Relaxed structures from a DFT study of an N vacancy near the interface of pseudomorphic Al0.5Ga0.5N on GaN(0001)

They can include metastable forms and reference structures, such as a clean host or a free molecule. Learned potentials proposed many of the starting structures, and made any amorphous part.

A periodic cell (Al40Ga120N159, charge -1), relaxed in HSE06:
319
Lattice="12.7344 0 0 0 11.0283 0 0 0 25.6158" pbc="T T T"
N 0.01 1.835 0.726
N 3.187 1.829 0.677
N 6.376 1.83 0.72
N 9.557 1.832 0.679
N 1.596 4.589 0.676
N 4.785 4.589 0.72
N 7.966 4.587 0.674
N 11.154 4.592 0.724
N 0.007 7.347 0.678
N 3.193 7.348 0.72
N 6.374 7.347 0.675
N 9.564 7.349 0.721
N 1.6 10.105 0.723
N 4.779 10.103 0.674
N 7.97 10.106 0.72
N 11.15 10.104 0.681
Ga 4.777 0.909 1.335
Ga 7.972 0.916 1.348
Ga 11.146 0.911 1.338
Ga 3.183 3.666 1.331
Ga 6.382 3.67 1.341
Ga 9.556 3.668 1.335
Ga 1.595 6.425 1.334
Ga 4.789 6.43 1.343
Ga 7.966 6.424 1.327
Ga 0.004 9.182 1.34
Ga 3.196 9.188 1.347
Ga 6.369 9.185 1.329
Ga 9.565 9.188 1.348
Ga 1.604 0.915 1.353
Ga 0.014 3.674 1.352
Ga 11.159 6.431 1.351
N 1.606 0.908 3.308
N 4.784 0.906 3.294
N 7.976 0.911 3.301
N 11.156 0.91 3.297
N 0.019 3.67 3.306
N 3.189 3.661 3.287
N 6.388 3.66 3.291
N 9.567 3.666 3.293
N 1.606 6.423 3.29
N 4.796 6.422 3.293
N 7.98 6.421 3.282
N 11.166 6.426 3.304
N 0.014 9.18 3.3
N 3.198 9.182 3.298
N 6.377 9.187 3.285
N 9.568 9.184 3.301
Ga 0.015 1.831 3.943
Ga 3.197 1.827 3.943
Ga 6.378 1.822 3.935
Ga 9.566 1.829 3.939
Ga 1.609 4.591 3.945
Ga 4.789 4.573 3.913
Ga 7.976 4.585 3.93
Ga 11.16 4.586 3.939
Ga 0.024 7.342 3.949
Ga 3.199 7.342 3.929
Ga 6.393 7.348 3.915
Ga 9.57 7.343 3.932
Ga 1.609 10.096 3.947
Ga 4.785 10.097 3.944
Ga 7.972 10.099 3.934
Ga 11.159 10.102 3.942
N 0.02 1.833 5.9
N 3.2 1.822 5.897
N 6.379 1.81 5.889
N 9.568 1.827 5.894
N 1.615 4.596 5.9
N 4.796 4.553 5.856
N 7.98 4.579 5.883
N 11.167 4.584 5.895
N 0.037 7.34 5.905
N 3.218 7.332 5.875
N 9.583 7.342 5.886
N 6.413 7.35 5.856
N 1.618 10.089 5.905
N 4.782 10.088 5.899
N 7.976 10.097 5.889
N 11.162 10.102 5.896
Ga 1.609 0.902 6.541
Ga 4.785 0.894 6.545
Ga 7.975 0.904 6.532
Ga 11.162 0.913 6.537
Ga 0.029 3.675 6.547
Ga 3.201 3.664 6.531
Ga 6.387 3.652 6.519
Ga 9.573 3.667 6.53
Ga 4.827 6.4 6.462
Ga 7.989 6.42 6.517
Ga 11.174 6.425 6.535
Ga 0.019 9.18 6.541
Ga 6.38 9.178 6.527
Ga 9.568 9.179 6.531
Ga 1.641 6.434 6.567
Ga 3.202 9.148 6.567
N 4.908 6.352 8.36
N 1.604 0.902 8.493
N 4.775 0.881 8.503
N 7.975 0.9 8.487
N 11.161 0.922 8.491
N 6.404 3.626 8.471
N 0.038 3.688 8.506
N 3.195 3.665 8.483
N 9.579 3.667 8.483
N 8.013 6.413 8.466
N 11.181 6.429 8.486
N 1.669 6.457 8.527
N 3.192 9.114 8.529
N 0.007 9.188 8.488
N 6.37 9.179 8.48
N 9.562 9.183 8.488
Ga 0.02 1.844 9.134
Ga 3.191 1.83 9.13
Ga 6.371 1.8 9.129
Ga 9.561 1.831 9.122
Ga 4.814 4.557 9.088
Ga 7.978 4.578 9.11
Ga 11.166 4.595 9.129
Ga 6.415 7.33 9.084
Ga 9.583 7.342 9.124
Ga 0.044 7.353 9.136
Ga 1.608 10.083 9.142
Ga 7.959 10.091 9.125
Ga 11.153 10.109 9.126
Ga 1.632 4.633 9.164
Ga 3.381 7.237 9.241
Ga 4.755 10.059 9.162
N 4.798 4.547 11.044
N 6.409 7.35 11.038
N 6.336 1.792 11.087
N 9.536 1.843 11.078
N 3.167 1.859 11.085
N 12.726 1.899 11.092
N 7.96 4.579 11.066
N 11.136 4.608 11.087
N 1.628 4.743 11.122
N 9.534 7.353 11.081
N 12.665 7.39 11.076
N 4.656 10.015 11.119
N 7.919 10.101 11.082
N 11.104 10.142 11.081
N 1.517 10.167 11.085
Ga 4.692 6.476 11.435
Ga 4.721 0.865 11.719
Ga 7.944 0.909 11.708
Ga 11.136 0.949 11.719
Ga 1.574 0.952 11.715
Ga 3.179 3.717 11.711
Ga 6.364 3.652 11.697
Ga 9.549 3.677 11.716
Ga 0.033 3.757 11.714
Ga 7.947 6.42 11.707
Ga 11.125 6.446 11.714
Ga 6.31 9.168 11.706
Ga 9.522 9.195 11.704
Ga 12.688 9.216 11.722
Ga 1.63 6.713 11.805
Ga 2.959 9.024 11.797
N 4.742 6.486 13.53
N 4.725 0.913 13.69
N 7.971 0.945 13.666
N 11.094 0.917 13.69
N 1.598 0.959 13.675
N 0.012 3.712 13.672
N 3.134 3.673 13.685
N 6.38 3.704 13.654
N 9.505 3.668 13.687
N 7.9 6.419 13.678
N 11.142 6.465 13.675
N 6.311 9.183 13.68
N 9.556 9.217 13.663
N 12.672 9.189 13.701
N 1.509 6.423 13.778
N 3.182 9.251 13.754
Ga 4.752 4.643 14.219
Al 6.311 7.352 14.208
Al 9.53 1.847 14.264
Al 3.166 1.854 14.263
Ga 6.346 1.852 14.268
Ga 12.716 1.86 14.279
Al 1.571 4.609 14.273
Al 7.938 4.602 14.255
Ga 11.128 4.611 14.281
Ga 3.155 7.37 14.272
Ga 9.519 7.362 14.276
Al 12.696 7.368 14.295
Ga 1.558 10.136 14.303
Al 4.752 10.124 14.271
Ga 7.932 10.114 14.271
Al 11.114 10.122 14.267
N 6.304 7.335 16.128
N 3.136 1.83 16.166
N 9.5 1.829 16.164
N 0.008 1.867 16.244
N 6.379 1.866 16.234
N 1.543 4.577 16.178
N 4.789 4.632 16.206
N 7.911 4.585 16.156
N 11.153 4.622 16.245
N 3.198 7.375 16.248
N 9.553 7.378 16.24
N 12.67 7.351 16.191
N 4.734 10.105 16.175
N 7.967 10.133 16.236
N 11.085 10.103 16.168
N 1.591 10.143 16.264
Al 1.579 0.938 16.805
Ga 4.752 0.925 16.802
Al 7.944 0.93 16.793
Ga 11.115 0.925 16.804
Ga 3.167 3.685 16.792
Al 6.351 3.693 16.78
Ga 9.523 3.68 16.8
Al 12.723 3.688 16.804
Ga 1.564 6.437 16.793
Al 4.76 6.444 16.792
Ga 7.92 6.438 16.786
Al 11.121 6.446 16.806
Al 3.172 9.204 16.788
Ga 6.339 9.184 16.791
Al 9.534 9.202 16.798
Ga 12.7 9.201 16.816
N 7.98 0.944 18.693
N 1.614 0.951 18.702
N 0.02 3.703 18.702
N 6.387 3.704 18.684
N 4.799 6.458 18.692
N 11.159 6.458 18.703
N 3.205 9.218 18.693
N 9.571 9.216 18.697
N 4.733 0.909 18.766
N 11.098 0.908 18.768
N 3.145 3.666 18.761
N 9.505 3.663 18.764
N 1.546 6.422 18.764
N 7.91 6.421 18.755
N 6.324 9.173 18.759
N 12.687 9.181 18.777
Al 3.169 1.844 19.329
Al 9.532 1.84 19.329
Ga 12.73 1.85 19.334
Ga 6.364 1.851 19.325
Al 1.577 4.599 19.325
Ga 4.773 4.607 19.327
Al 7.939 4.598 19.322
Ga 11.137 4.605 19.332
Ga 3.179 7.364 19.322
Al 6.349 7.353 19.328
Ga 9.541 7.362 19.328
Al 12.716 7.354 19.329
Ga 1.589 10.122 19.328
Al 4.759 10.111 19.323
Ga 7.952 10.119 19.326
Al 11.123 10.113 19.334
N 3.143 1.822 21.224
N 9.509 1.821 21.224
N 1.552 4.577 21.223
N 7.917 4.578 21.22
N 6.326 7.334 21.223
N 12.693 7.334 21.225
N 4.735 10.091 21.22
N 11.1 10.093 21.228
N 0.024 1.858 21.297
N 6.393 1.86 21.291
N 4.801 4.615 21.292
N 11.166 4.615 21.296
N 3.209 7.372 21.29
N 9.573 7.372 21.293
N 1.617 10.13 21.294
N 7.983 10.13 21.292
Al 1.592 0.924 21.861
Ga 4.761 0.916 21.856
Al 7.959 0.924 21.86
Ga 11.127 0.916 21.862
Al 0.001 3.682 21.861
Ga 3.169 3.673 21.859
Al 6.367 3.682 21.86
Ga 9.534 3.673 21.859
Ga 1.577 6.43 21.857
Al 4.775 6.439 21.859
Ga 7.943 6.429 21.859
Al 11.142 6.439 21.861
Al 3.184 9.195 21.858
Ga 6.351 9.187 21.857
Al 9.549 9.196 21.862
Ga 12.719 9.187 21.859
N 1.627 0.938 23.758
N 4.742 0.898 23.816
N 7.995 0.939 23.756
N 11.11 0.898 23.822
N 0.036 3.695 23.758
N 3.15 3.655 23.819
N 6.404 3.695 23.756
N 9.518 3.655 23.819
N 1.559 6.412 23.818
N 7.927 6.412 23.819
N 4.811 6.452 23.756
N 11.179 6.453 23.757
N 3.219 9.21 23.755
N 6.334 9.17 23.817
N 9.587 9.21 23.758
N 12.701 9.17 23.82
Ga 0.007 1.84 24.389
Al 3.181 1.833 24.395
Ga 6.373 1.838 24.385
Al 9.549 1.834 24.396
Al 1.59 4.592 24.394
Ga 4.782 4.596 24.385
Al 7.958 4.59 24.393
Ga 11.15 4.597 24.387
Al 6.365 7.349 24.393
Al 12.733 7.349 24.395
Ga 3.19 7.354 24.385
Ga 9.559 7.354 24.386
Ga 1.598 10.111 24.387
Al 4.773 10.106 24.392
Ga 7.966 10.111 24.386
Al 11.141 10.106 24.397

A periodic cell (Al40Ga120N159, charge -1), relaxed in HSE06:
319
Lattice="12.7344 0 0 0 11.0283 0 0 0 25.6158" pbc="T T T"
N 9.549 1.847 0.679
N -0.001 1.851 0.721
N 3.181 1.85 0.674
N 6.371 1.851 0.721
N 1.589 4.604 0.676
N 4.777 4.606 0.721
N 7.957 4.604 0.681
N 11.144 4.606 0.725
N 3.185 7.362 0.719
N 6.366 7.359 0.676
N 9.553 7.362 0.725
N 12.731 7.358 0.676
N 1.591 10.12 0.72
N 4.775 10.118 0.675
N 7.962 10.12 0.721
N 11.139 10.117 0.677
Ga 1.596 0.936 1.34
Ga 4.771 0.93 1.327
Ga 7.964 0.932 1.348
Ga 11.137 0.926 1.335
Ga 3.178 3.687 1.336
Ga 9.546 3.684 1.339
Ga 1.586 6.441 1.333
Ga 4.781 6.446 1.346
Ga 7.954 6.441 1.339
Ga 3.188 9.204 1.342
Ga 6.365 9.195 1.33
Ga 12.726 9.195 1.331
Ga 0.005 3.692 1.351
Ga 6.372 3.692 1.35
Ga 11.147 6.447 1.353
Ga 9.555 9.202 1.351
N 1.591 0.946 3.289
N 4.775 0.944 3.281
N 7.961 0.936 3.301
N 11.14 0.934 3.293
N 0.002 3.7 3.305
N 3.181 3.699 3.295
N 6.368 3.7 3.304
N 9.549 3.692 3.298
N 7.957 6.45 3.299
N 1.589 6.451 3.289
N 4.777 6.453 3.297
N 11.145 6.452 3.307
N 3.185 9.213 3.293
N 6.371 9.201 3.286
N 9.552 9.205 3.304
N 12.726 9.201 3.286
Ga 3.184 1.86 3.929
Ga 6.368 1.859 3.932
Ga 9.552 1.855 3.941
Ga 12.732 1.859 3.932
Ga 1.593 4.621 3.947
Ga 4.774 4.619 3.943
Ga 7.96 4.615 3.945
Ga 11.141 4.614 3.942
Ga 0.005 7.368 3.946
Ga 3.183 7.371 3.928
Ga 6.365 7.368 3.945
Ga 9.55 7.367 3.945
Ga 1.581 10.133 3.912
Ga 4.785 10.134 3.914
Ga 7.958 10.124 3.936
Ga 11.143 10.125 3.939
N 3.184 1.866 5.88
N 6.373 1.87 5.885
N 9.551 1.859 5.895
N 12.728 1.87 5.886
N 1.595 4.633 5.903
N 4.772 4.632 5.9
N 7.961 4.621 5.9
N 11.141 4.621 5.898
N 0.009 7.369 5.902
N 3.184 7.391 5.875
N 6.36 7.37 5.9
N 9.551 7.368 5.904
N 1.568 10.147 5.853
N 4.799 10.148 5.855
N 7.961 10.128 5.891
N 11.141 10.129 5.893
Ga 1.588 0.949 6.517
Ga 4.779 0.95 6.516
Ga 7.957 0.939 6.531
Ga 11.144 0.939 6.532
Ga 0.002 3.706 6.535
Ga 3.184 3.703 6.534
Ga 6.363 3.707 6.535
Ga 9.551 3.698 6.537
Ga 0.002 9.209 6.529
Ga 6.366 9.209 6.528
Ga 9.55 9.209 6.537
Ga 3.183 9.251 6.46
Ga 1.616 6.475 6.567
Ga 4.753 6.474 6.564
Ga 7.951 6.458 6.55
Ga 11.151 6.457 6.55
N 3.184 9.344 8.359
N 7.957 0.933 8.488
N 11.143 0.933 8.486
N 1.579 0.97 8.467
N 4.787 0.971 8.464
N 0.003 3.711 8.488
N 3.183 3.7 8.48
N 6.363 3.712 8.487
N 9.55 3.693 8.493
N 1.649 6.489 8.528
N 4.723 6.487 8.525
N 7.943 6.459 8.509
N 11.159 6.458 8.511
N 0.001 9.201 8.481
N 6.366 9.201 8.48
N 9.55 9.202 8.492
Ga 9.551 1.849 9.124
Ga 3.184 1.863 9.111
Ga 6.369 1.87 9.124
Ga 12.73 1.869 9.125
Ga 1.606 4.633 9.134
Ga 4.759 4.632 9.136
Ga 7.956 4.616 9.13
Ga 11.145 4.614 9.133
Ga 9.55 7.363 9.139
Ga 7.952 10.115 9.126
Ga 11.149 10.116 9.123
Ga 1.583 10.157 9.087
Ga 4.785 10.16 9.085
Ga 0.046 7.364 9.164
Ga 6.324 7.364 9.163
Ga 3.189 7.581 9.238
N 1.563 10.135 11.044
N 4.808 10.146 11.039
N 3.184 1.815 11.066
N 6.379 1.828 11.081
N 9.552 1.825 11.081
N 12.716 1.822 11.082
N 1.577 4.518 11.074
N 4.781 4.522 11.08
N 7.961 4.591 11.084
N 11.138 4.586 11.09
N 0.125 7.303 11.121
N 6.242 7.303 11.12
N 9.547 7.327 11.098
N 7.951 10.076 11.084
N 11.15 10.077 11.079
Ga 3.191 9.092 11.434
Ga 1.591 0.911 11.699
Ga 4.775 0.913 11.709
Ga 7.957 0.894 11.703
Ga 11.14 0.89 11.714
Ga 3.178 3.638 11.717
Ga 6.375 3.662 11.713
Ga 9.546 3.669 11.722
Ga 12.725 3.656 11.714
Ga 7.903 6.425 11.724
Ga 11.195 6.426 11.713
Ga 0.03 9.155 11.71
Ga 6.332 9.156 11.707
Ga 9.552 9.169 11.71
Ga 1.837 6.326 11.807
Ga 4.517 6.336 11.795
N 3.216 9.135 13.53
N 1.623 0.908 13.658
N 4.741 0.874 13.68
N 7.99 0.912 13.662
N 11.109 0.877 13.686
N 3.15 3.627 13.698
N 9.519 3.638 13.692
N 0.025 3.661 13.675
N 6.4 3.663 13.673
N 7.929 6.394 13.694
N 11.17 6.429 13.67
N 6.338 9.147 13.681
N 12.704 9.147 13.683
N 9.581 9.187 13.667
N 1.536 6.367 13.781
N 4.826 6.406 13.751
Ga 1.622 10.06 14.221
Al 4.751 10.061 14.209
Ga 0.003 1.806 14.276
Al 3.181 1.808 14.262
Ga 6.366 1.808 14.275
Al 9.548 1.815 14.262
Al 1.584 4.555 14.295
Ga 4.777 4.556 14.302
Al 7.954 4.574 14.269
Ga 11.146 4.576 14.282
Ga 3.182 7.319 14.271
Al 6.369 7.327 14.271
Ga 9.552 7.331 14.273
Al 12.73 7.325 14.273
Ga 7.955 10.086 14.271
Al 11.146 10.084 14.26
N 4.731 10.061 16.13
N 0.027 1.829 16.24
N 3.151 1.793 16.163
N 6.394 1.83 16.239
N 9.517 1.801 16.163
N 1.558 4.541 16.191
N 7.925 4.557 16.169
N 11.17 4.592 16.245
N 6.343 7.319 16.176
N 9.578 7.349 16.239
N 12.692 7.319 16.177
N 3.21 7.354 16.247
N 1.629 10.099 16.207
N 7.985 10.107 16.237
N 11.109 10.072 16.162
N 4.802 4.579 16.262
Al 1.597 0.892 16.785
Ga 4.763 0.882 16.787
Al 7.963 0.902 16.796
Ga 11.131 0.893 16.8
Ga 3.174 3.64 16.814
Al 0.001 3.653 16.806
Al 6.372 3.654 16.804
Ga 9.54 3.652 16.803
Ga 1.58 6.408 16.792
Al 4.78 6.417 16.788
Ga 7.95 6.411 16.805
Al 11.145 6.419 16.803
Al 3.186 9.171 16.793
Ga 6.35 9.17 16.791
Al 9.554 9.174 16.794
Ga 12.731 9.17 16.791
N 1.624 0.921 18.688
N 7.993 0.925 18.695
N 0.029 3.679 18.703
N 6.403 3.679 18.701
N 4.809 6.438 18.693
N 11.174 6.439 18.7
N 3.217 9.199 18.693
N 9.584 9.196 18.694
N 4.743 0.883 18.757
N 11.108 0.887 18.764
N 3.151 3.639 18.775
N 9.518 3.644 18.767
N 1.558 6.4 18.764
N 7.927 6.401 18.769
N 6.332 9.162 18.759
N 12.704 9.162 18.76
Ga 0.008 1.826 19.328
Al 3.177 1.817 19.327
Ga 6.373 1.826 19.328
Al 9.544 1.822 19.33
Al 1.584 4.579 19.328
Ga 4.783 4.587 19.328
Al 7.953 4.579 19.332
Ga 11.148 4.586 19.333
Ga 3.19 7.343 19.322
Al 6.359 7.338 19.324
Ga 9.557 7.345 19.331
Al 12.729 7.337 19.324
Ga 1.599 10.1 19.328
Al 4.768 10.093 19.328
Ga 7.965 10.101 19.326
Al 11.137 10.093 19.326
N 3.148 1.808 21.223
N 9.515 1.812 21.225
N 1.555 4.569 21.224
N 7.924 4.569 21.227
N 6.332 7.327 21.221
N 12.698 7.327 21.222
N 4.74 10.083 21.224
N 11.107 10.082 21.222
N 0.03 1.848 21.294
N 6.396 1.848 21.293
N 4.806 4.607 21.293
N 11.171 4.607 21.296
N 3.213 7.364 21.29
N 9.58 7.364 21.295
N 1.621 10.121 21.293
N 7.989 10.121 21.292
Al 1.596 0.916 21.861
Ga 4.765 0.907 21.859
Al 7.963 0.916 21.861
Ga 11.132 0.907 21.859
Al 0.004 3.674 21.861
Ga 3.173 3.664 21.855
Al 6.372 3.674 21.86
Ga 9.54 3.665 21.862
Ga 1.581 6.422 21.856
Al 4.78 6.431 21.858
Ga 7.948 6.423 21.859
Al 11.147 6.431 21.861
Al 3.188 9.187 21.859
Ga 6.357 9.179 21.858
Al 9.555 9.188 21.861
Ga 12.723 9.179 21.858
N 1.626 0.942 23.757
N 4.742 0.902 23.819
N 7.994 0.941 23.757
N 11.107 0.901 23.819
N 0.034 3.699 23.757
N 3.149 3.659 23.816
N 6.403 3.699 23.757
N 9.516 3.658 23.822
N 1.557 6.416 23.817
N 7.925 6.415 23.819
N 4.811 6.455 23.755
N 11.177 6.455 23.757
N 3.219 9.212 23.756
N 6.333 9.172 23.818
N 9.586 9.212 23.757
N 12.699 9.172 23.818
Ga 0.004 1.845 24.386
Al 3.18 1.841 24.393
Ga 6.373 1.845 24.386
Al 9.547 1.839 24.397
Al 1.588 4.596 24.394
Ga 4.78 4.601 24.385
Al 7.955 4.596 24.397
Ga 11.148 4.601 24.389
Ga 3.189 7.357 24.384
Al 6.364 7.352 24.394
Ga 9.556 7.357 24.388
Al 12.73 7.352 24.394
Ga 1.596 10.114 24.385
Al 4.772 10.11 24.393
Ga 7.965 10.115 24.386
Al 11.138 10.11 24.395

A periodic cell (Al40Ga120N159, charge -2, net moment 1 μB), relaxed in HSE06:
319
Lattice="12.7344 0 0 0 11.0283 0 0 0 25.6158" pbc="T T T"
N 0.01 1.834 0.721
N 3.187 1.829 0.672
N 6.375 1.831 0.715
N 9.556 1.832 0.674
N 1.596 4.589 0.671
N 4.784 4.589 0.716
N 7.966 4.587 0.67
N 11.153 4.592 0.719
N 0.006 7.347 0.673
N 3.193 7.348 0.716
N 6.374 7.347 0.67
N 9.563 7.349 0.717
N 1.6 10.105 0.719
N 4.779 10.103 0.669
N 7.969 10.106 0.716
N 11.149 10.104 0.676
Ga 4.776 0.909 1.335
Ga 7.972 0.916 1.348
Ga 11.146 0.911 1.338
Ga 3.183 3.666 1.331
Ga 6.382 3.67 1.341
Ga 9.556 3.668 1.335
Ga 1.595 6.425 1.333
Ga 4.789 6.43 1.343
Ga 7.965 6.424 1.328
Ga 0.004 9.182 1.34
Ga 3.196 9.188 1.347
Ga 6.369 9.185 1.329
Ga 9.565 9.188 1.348
Ga 1.604 0.915 1.353
Ga 0.014 3.674 1.351
Ga 11.159 6.431 1.35
N 1.606 0.907 3.305
N 4.784 0.905 3.291
N 7.976 0.911 3.298
N 11.156 0.91 3.294
N 0.019 3.669 3.302
N 3.189 3.661 3.284
N 6.388 3.661 3.289
N 9.567 3.666 3.29
N 1.606 6.423 3.287
N 4.795 6.422 3.291
N 7.98 6.421 3.28
N 11.166 6.426 3.301
N 0.014 9.18 3.297
N 3.198 9.181 3.295
N 6.377 9.187 3.282
N 9.568 9.184 3.298
Ga 0.015 1.831 3.944
Ga 3.197 1.827 3.944
Ga 6.378 1.822 3.936
Ga 9.566 1.829 3.941
Ga 1.609 4.591 3.946
Ga 4.789 4.573 3.914
Ga 7.976 4.584 3.932
Ga 11.16 4.586 3.94
Ga 0.024 7.343 3.95
Ga 3.199 7.342 3.93
Ga 6.393 7.348 3.916
Ga 9.571 7.343 3.933
Ga 1.609 10.096 3.949
Ga 4.785 10.097 3.945
Ga 7.972 10.099 3.935
Ga 11.159 10.101 3.943
N 0.02 1.832 5.9
N 3.199 1.822 5.897
N 6.379 1.811 5.889
N 9.567 1.827 5.894
N 1.615 4.595 5.9
N 4.795 4.554 5.855
N 7.979 4.579 5.883
N 11.166 4.585 5.894
N 0.036 7.34 5.904
N 3.217 7.332 5.875
N 9.582 7.342 5.886
N 6.412 7.35 5.856
N 1.618 10.088 5.905
N 4.782 10.087 5.899
N 7.976 10.097 5.888
N 11.162 10.102 5.896
Ga 1.61 0.901 6.543
Ga 4.785 0.894 6.547
Ga 7.974 0.904 6.534
Ga 11.162 0.913 6.539
Ga 0.029 3.674 6.549
Ga 3.2 3.663 6.534
Ga 6.386 3.652 6.522
Ga 9.573 3.667 6.532
Ga 4.826 6.401 6.464
Ga 7.988 6.421 6.519
Ga 11.174 6.425 6.537
Ga 0.019 9.18 6.543
Ga 6.38 9.178 6.53
Ga 9.568 9.179 6.534
Ga 1.64 6.433 6.569
Ga 3.203 9.147 6.57
N 4.909 6.352 8.362
N 1.606 0.9 8.496
N 4.777 0.882 8.505
N 7.975 0.9 8.49
N 11.161 0.92 8.494
N 6.404 3.628 8.475
N 0.037 3.686 8.509
N 3.196 3.665 8.486
N 9.578 3.666 8.486
N 8.014 6.414 8.469
N 11.182 6.428 8.49
N 1.668 6.455 8.528
N 3.195 9.113 8.533
N 0.009 9.187 8.492
N 6.372 9.179 8.482
N 9.563 9.182 8.491
Ga 0.021 1.842 9.137
Ga 3.192 1.831 9.132
Ga 6.372 1.801 9.131
Ga 9.562 1.83 9.124
Ga 4.813 4.559 9.093
Ga 7.979 4.579 9.113
Ga 11.166 4.594 9.131
Ga 6.415 7.33 9.087
Ga 9.584 7.342 9.127
Ga 0.045 7.351 9.14
Ga 1.611 10.081 9.146
Ga 7.96 10.091 9.127
Ga 11.155 10.108 9.129
Ga 1.631 4.631 9.167
Ga 3.38 7.234 9.247
Ga 4.757 10.06 9.165
N 6.409 7.352 11.043
N 6.339 1.798 11.091
N 9.537 1.843 11.083
N 3.169 1.859 11.089
N 12.726 1.893 11.097
N 4.796 4.552 11.051
N 7.961 4.581 11.071
N 11.136 4.606 11.092
N 1.625 4.736 11.126
N 9.534 7.353 11.087
N 12.667 7.389 11.081
N 4.664 10.023 11.123
N 7.921 10.103 11.087
N 11.106 10.139 11.086
N 1.524 10.162 11.092
Ga 4.679 6.489 11.433
Ga 1.576 0.949 11.716
Ga 4.725 0.868 11.72
Ga 7.944 0.911 11.709
Ga 11.136 0.946 11.72
Ga 3.177 3.717 11.712
Ga 6.363 3.657 11.698
Ga 9.548 3.677 11.717
Ga 0.032 3.751 11.715
Ga 7.945 6.421 11.709
Ga 11.127 6.446 11.716
Ga 6.311 9.17 11.706
Ga 9.524 9.194 11.705
Ga 12.692 9.214 11.724
Ga 1.638 6.704 11.8
Ga 2.976 9.018 11.797
N 4.742 6.487 13.537
N 4.726 0.914 13.696
N 7.971 0.945 13.671
N 11.093 0.916 13.696
N 1.599 0.959 13.68
N 0.011 3.71 13.677
N 3.134 3.673 13.69
N 6.38 3.706 13.659
N 9.505 3.667 13.693
N 7.899 6.42 13.683
N 11.142 6.464 13.68
N 6.311 9.184 13.685
N 9.556 9.217 13.668
N 12.673 9.189 13.707
N 1.507 6.421 13.785
N 3.183 9.253 13.763
Ga 4.752 4.644 14.219
Al 6.309 7.352 14.208
Al 9.53 1.847 14.265
Al 3.166 1.855 14.264
Ga 6.346 1.853 14.268
Ga 12.716 1.859 14.278
Al 1.57 4.609 14.274
Al 7.937 4.603 14.256
Ga 11.128 4.611 14.281
Ga 3.154 7.371 14.269
Ga 9.519 7.362 14.275
Al 12.697 7.367 14.294
Ga 1.559 10.137 14.303
Al 4.752 10.126 14.272
Ga 7.932 10.114 14.271
Al 11.114 10.121 14.268
N 6.303 7.336 16.131
N 3.136 1.83 16.169
N 9.499 1.829 16.167
N 0.008 1.866 16.247
N 6.38 1.867 16.237
N 1.542 4.577 16.181
N 4.789 4.632 16.209
N 7.91 4.585 16.159
N 11.153 4.622 16.248
N 9.553 7.378 16.243
N 12.669 7.351 16.194
N 4.735 10.106 16.178
N 7.967 10.133 16.239
N 11.085 10.103 16.171
N 3.198 7.375 16.25
N 1.59 10.144 16.267
Al 1.579 0.938 16.804
Ga 4.753 0.925 16.8
Al 7.944 0.93 16.792
Ga 11.115 0.925 16.802
Ga 3.166 3.685 16.79
Al 6.35 3.693 16.779
Ga 9.523 3.681 16.799
Al 12.722 3.688 16.803
Ga 1.564 6.437 16.79
Al 4.759 6.445 16.79
Ga 7.919 6.439 16.784
Al 11.121 6.446 16.805
Al 3.171 9.204 16.785
Ga 6.339 9.185 16.789
Al 9.534 9.202 16.797
Ga 12.7 9.201 16.814
N 7.98 0.945 18.692
N 1.614 0.951 18.702
N 0.019 3.703 18.701
N 6.386 3.704 18.683
N 4.799 6.458 18.692
N 11.158 6.458 18.702
N 3.205 9.218 18.692
N 9.571 9.216 18.696
N 4.733 0.909 18.766
N 11.097 0.908 18.768
N 3.144 3.666 18.761
N 9.504 3.663 18.764
N 1.546 6.422 18.764
N 7.91 6.421 18.755
N 6.324 9.173 18.759
N 12.687 9.181 18.777
Al 3.169 1.844 19.327
Al 9.532 1.84 19.326
Ga 12.729 1.85 19.331
Ga 6.364 1.852 19.323
Al 1.577 4.599 19.323
Ga 4.773 4.607 19.325
Al 7.938 4.599 19.32
Ga 11.136 4.605 19.33
Ga 3.179 7.364 19.319
Al 6.349 7.353 19.326
Ga 9.541 7.363 19.326
Al 12.716 7.354 19.326
Ga 1.589 10.122 19.325
Al 4.758 10.111 19.32
Ga 7.952 10.119 19.324
Al 11.122 10.113 19.332
N 3.143 1.822 21.221
N 9.509 1.821 21.221
N 1.551 4.577 21.219
N 7.917 4.578 21.217
N 6.326 7.334 21.22
N 12.692 7.334 21.222
N 4.735 10.092 21.217
N 11.099 10.093 21.225
N 0.023 1.858 21.294
N 6.392 1.86 21.288
N 4.801 4.615 21.29
N 11.166 4.615 21.293
N 3.208 7.372 21.287
N 9.573 7.372 21.291
N 1.617 10.13 21.291
N 7.982 10.13 21.289
Al 1.592 0.924 21.859
Ga 4.76 0.915 21.854
Al 7.958 0.925 21.857
Ga 11.126 0.916 21.86
Al 0 3.682 21.859
Ga 3.168 3.673 21.857
Al 6.367 3.682 21.857
Ga 9.534 3.673 21.856
Ga 1.577 6.43 21.854
Al 4.774 6.439 21.857
Ga 7.942 6.429 21.857
Al 11.142 6.439 21.858
Al 3.184 9.195 21.856
Ga 6.351 9.187 21.855
Al 9.549 9.196 21.859
Ga 12.719 9.187 21.857
N 1.627 0.939 23.753
N 4.742 0.898 23.812
N 7.995 0.939 23.751
N 11.109 0.898 23.818
N 0.036 3.696 23.753
N 3.15 3.655 23.814
N 6.404 3.695 23.751
N 9.518 3.655 23.814
N 1.558 6.412 23.813
N 7.926 6.412 23.814
N 4.811 6.453 23.751
N 11.179 6.453 23.752
N 3.219 9.21 23.75
N 6.334 9.17 23.813
N 9.587 9.21 23.753
N 12.701 9.17 23.815
Ga 0.007 1.84 24.388
Al 3.181 1.833 24.393
Ga 6.373 1.838 24.384
Al 9.549 1.834 24.394
Al 1.589 4.592 24.392
Ga 4.782 4.596 24.384
Al 7.957 4.59 24.392
Ga 11.15 4.597 24.386
Al 6.365 7.349 24.391
Al 12.732 7.349 24.393
Ga 3.19 7.354 24.384
Ga 9.559 7.354 24.385
Ga 1.598 10.111 24.386
Al 4.772 10.106 24.391
Ga 7.966 10.111 24.384
Al 11.141 10.106 24.395
